{"compound": "orthorhombic Pt2ZrSi", "space_group": "Cmcm, orthorhombic", "method": "r2SCAN meta-GGA", "energy of formation [eV/atom]": -1.1}
{"compound": "orthorhombic Y6NiIr5", "space_group": "Cmmm, orthorhombic", "method": "r2SCAN meta-GGA", "energy of formation [eV/atom]": -0.8}
{"compound": "monoclinic K2UPuN4", "space_group": "P2/m, monoclinic", "method": "r2SCAN meta-GGA", "energy of formation [eV/atom]": -1.1}
{"compound": "monoclinic Na3Sr2PdO6", "space_group": "C2/m, monoclinic", "method": "r2SCAN meta-GGA", "energy of formation [eV/atom]": -1.7}
{"compound": "triclinic SrGaS3", "space_group": "P-1, triclinic", "method": "r2SCAN meta-GGA", "energy of formation [eV/atom]": -1.4}
{"compound": "Ni2Ir", "space_group": "C2/m", "method": "r2SCAN meta-GGA", "energy of formation [eV/atom]": 0.0}
{"compound": "trigonal Rb3TlBe2F8", "space_group": "P-3m1, trigonal", "method": "r2SCAN meta-GGA", "energy of formation [eV/atom]": -3.1}
{"compound": "Cu3Ag", "space_group": "Cmmm", "method": "r2SCAN meta-GGA", "energy of formation [eV/atom]": 0.1}
{"compound": "tetragonal GdPt2Si2", "space_group": "P4/nmm, tetragonal", "method": "r2SCAN meta-GGA", "energy of formation [eV/atom]": -1.2}
{"compound": "orthorhombic Sc8InGa2", "space_group": "Immm, orthorhombic", "method": "r2SCAN meta-GGA", "energy of formation [eV/atom]": -0.4}
{"compound": "monoclinic BiMgSe2I", "space_group": "C2/m, monoclinic", "method": "r2SCAN+rVV10", "energy of formation [eV/atom]": -0.9}
{"compound": "rhombohedral C21H30AgF6Sb", "space_group": "R3, rhombohedral", "method": "r2SCAN+rVV10", "energy of formation [eV/atom]": -0.4}
{"compound": "rhombohedral NaGeBr3", "space_group": "R3c, rhombohedral", "method": "r2SCAN+rVV10", "energy of formation [eV/atom]": -1.0}
{"compound": "orthorhombic RbZnAlAs2", "space_group": "Cmme, orthorhombic", "method": "r2SCAN+rVV10", "energy of formation [eV/atom]": -0.5}
{"compound": "Ba2YHO3", "space_group": "P4/nmm", "method": "r2SCAN meta-GGA", "energy of formation [eV/atom]": -2.7}
{"compound": "SrAu2Ga2", "space_group": "P4/nmm", "method": "r2SCAN meta-GGA", "energy of formation [eV/atom]": -0.6}
{"compound": "monoclinic C4H10N10O8P2Zn3", "space_group": "C2/c, monoclinic", "method": "r2SCAN+rVV10", "energy of formation [eV/atom]": -0.9}
{"compound": "orthorhombic C17H12Mn2O5", "space_group": "Pmn2_1, orthorhombic", "method": "r2SCAN+rVV10", "energy of formation [eV/atom]": -0.2}
{"compound": "monoclinic Tl3VCl7", "space_group": "Cm, monoclinic", "method": "r2SCAN+U+rVV10", "energy of formation [eV/atom]": -1.2}
{"compound": "monoclinic NbMo2Te6", "space_group": "C2/m, monoclinic", "method": "r2SCAN+rVV10", "energy of formation [eV/atom]": -0.3}
{"compound": "Ba2CuZn3Ga4", "space_group": "P-4m2", "method": "r2SCAN meta-GGA", "energy of formation [eV/atom]": -0.3}
{"compound": "orthorhombic HfNiSi2", "space_group": "Immm, orthorhombic", "method": "r2SCAN meta-GGA", "energy of formation [eV/atom]": -0.7}
{"compound": "orthorhombic TiV14Mo", "space_group": "Cmmm, orthorhombic", "method": "r2SCAN meta-GGA", "energy of formation [eV/atom]": 0.0}
{"compound": "hexagonal Hf5Ti", "space_group": "P-62m, hexagonal", "method": "r2SCAN meta-GGA", "energy of formation [eV/atom]": 0.0}
{"compound": "LaAg8Sn3", "space_group": "P3m1", "method": "r2SCAN meta-GGA", "energy of formation [eV/atom]": -0.1}
{"compound": "rhombohedral BaAu2Zn", "space_group": "R-3m, rhombohedral", "method": "r2SCAN meta-GGA", "energy of formation [eV/atom]": -0.6}
{"compound": "triclinic C24H38N4NiO4P2S4", "space_group": "P-1, triclinic", "method": "r2SCAN+rVV10", "energy of formation [eV/atom]": -0.2}
{"compound": "monoclinic Na2ZrS3", "space_group": "C2/m, monoclinic", "method": "r2SCAN meta-GGA", "energy of formation [eV/atom]": -1.7}
{"compound": "K2AuBr2Cl2", "space_group": "Fmmm", "method": "r2SCAN+rVV10", "energy of formation [eV/atom]": -1.4}
{"compound": "orthorhombic Mg3Ir", "space_group": "Pnma, orthorhombic", "method": "r2SCAN meta-GGA", "energy of formation [eV/atom]": -0.3}
{"compound": "tetragonal Mn2VAl", "space_group": "P4/mmm, tetragonal", "method": "r2SCAN meta-GGA", "energy of formation [eV/atom]": -0.3}
{"compound": "orthorhombic BaAtCl", "space_group": "Pnma, orthorhombic", "method": "r2SCAN+rVV10", "energy of formation [eV/atom]": -2.5}